{"compound": "Sc4Te3", "space_group": "R-3m", "method": "vdW-DF2", "mean atomic volume [Å^3/atom]": 28.3}